DFT results

Task: estimate the optB86b-vdW result for rhombohedral ScInS3 (R3m, #160).
Answer: net moment 0.00 μB/atom